Calculated properties

Ca2GaRuO6 [P21/c] by r²SCAN → total magnetic moment per atom 0.00 μB/atom
Pu2Cs2O7 [C2/m, No. 12] by r2SCAN+U → total magnetic moment per atom 0.00 μB/atom
Pu4LiF10 [P-1, No. 2] by r²SCAN → total magnetic moment per atom 1.53 μB/atom
HfPu2H6 [Immm, No. 71] by r²SCAN → total magnetic moment per atom 0.00 μB/atom
Fe5Co [Cmmm] by r²SCAN → total magnetic moment per atom 2.51 μB/atom
MoMnPd4 [P4/mmm] by r²SCAN → total magnetic moment per atom 0.00 μB/atom
Am2KCl6 [P-31m, No. 162] by r2SCAN+rVV10 → total magnetic moment per atom 1.44 μB/atom
Nb3V4Sn2 [P-3m1] by r²SCAN → total magnetic moment per atom 0.00 μB/atom
GaFe2La [Pmma, No. 51] by r²SCAN → total magnetic moment per atom 1.05 μB/atom
Pt3Ni [Cmmm, No. 65] by r²SCAN → total magnetic moment per atom 0.41 μB/atom
WVNbTa [Pmmm, No. 47] by r²SCAN → total magnetic moment per atom 0.00 μB/atom
IrRh4Cr [Cmmm, No. 65] by r²SCAN → total magnetic moment per atom 0.16 μB/atom
UMn2Rb2S6 [C2/m, No. 12] by r2SCAN+rVV10 → total magnetic moment per atom 0.91 μB/atom
FeCo5 [Cmmm] by r²SCAN → total magnetic moment per atom 1.97 μB/atom
Ni15Mn4Si [P4/mmm, No. 123] by r²SCAN → total magnetic moment per atom 1.15 μB/atom
PuBr2Cl4 [C2/m, No. 12] by r2SCAN+rVV10 → total magnetic moment per atom 0.57 μB/atom
NpCd2CaO6 [R3, No. 146] by r2SCAN+U → total magnetic moment per atom 0.10 μB/atom
RhAc2K2O7 [R-3c, No. 167] by r²SCAN → total magnetic moment per atom 0.00 μB/atom
CeSi2 [I41/amd] by r²SCAN → total magnetic moment per atom 0.30 μB/atom
TcAcO4Br [C2/m, No. 12] by r²SCAN → total magnetic moment per atom 0.00 μB/atom
FeMoTa2 [P4/mmm, No. 123] by r²SCAN → total magnetic moment per atom 0.00 μB/atom
Al9FeLa [P63/mmc, No. 194] by r²SCAN → total magnetic moment per atom 0.00 μB/atom
Y2CrS4 [Pca21] by r²SCAN → total magnetic moment per atom 0.00 μB/atom
ZrCr2S4 [C2/m, No. 12] by r²SCAN → total magnetic moment per atom 1.03 μB/atom